Simulation summary

At the HSE06 hybrid DFT level, MgPb2SnSe3S (space group #6) shows a ΔH_mix relative to MgPb2SnS4 (P2/m) and MgPb2SnSe4 (P2/m) of 1.96 meV/atom.